Simulation summary

Crystal  Space group  System  Functional  Remark  Result
orthorhombic CsSmSiS<sub>4</sub>  P2<sub>1</sub>2<sub>1</sub>2<sub>1</sub>  H<sub>i</sub> defect, growth conditions giving the lowest defect formation energy  r²SCAN+rVV10 with HSE06 band edges  -  ΔE<sub>f</sub>(q = +1) with the Fermi energy at the VBM -0.29 eV; ΔE<sub>f</sub>(q = 0) with the Fermi energy at the VBM 2.67 eV; ΔE<sub>f</sub>(q = -1) with the Fermi energy at the VBM 4.58 eV
spinel tritin tetranitride  -  Sn<sub>i</sub> defect, atomic chemical potentials pinned by the products of host decomposition  r²SCAN with HSE06 band edges  further charges may be stable  defect formation energy with E<sub>F</sub> halfway between the VBM and CBM 2.83 eV
ferroelectric lithium metatantalate  -  Cl<sub>O</sub> defect  DFT-HSE06  further charges may be stable  charge-state transition level (1+/0) referenced to the VBM 5.10 eV; charge-state transition level (1+/0) under the CBM 0.30 eV
ferroelectric lithium metaniobate  -  Ti<sub>Li</sub> defect  DD-RSH-CAM  further charges may be stable  ZPL energy for hole capture by the +2 charge state 3.95 eV; Franck-Condon shift d<sub>FC</sub> for capture of a hole by a center of charge +2 1.23 eV; avg. phonon energy (h⁺ capture at q = +2) 80 meV; lower bound on the HR factor for hole capture at charge +2 15.3; classical barrier for nonradiative hole capture in charge state +2 1.51 eV; E<sub>em</sub> (radiative h⁺ capture, initial charge +2) 2.73 eV